DFT results

Na2RhSbSe4 [P21/m], 2 + 2 superlattice | DFT-r2SCAN | mean nearest-neighbour (NN) distance of rhodium for a coordination number of 6: 2.550 Å | mean nearest-neighbour (NN) distance of antimony for a coordination number of 6: 2.873 Å
Au2MnRhS4 [P2], 1 + 1 superlattice | DFT-PBEsol | mean nearest-neighbour (NN) distance of rhodium for a coordination number of 6: 2.346 Å | mean nearest-neighbour (NN) distance of manganese for a coordination number of 6: 2.301 Å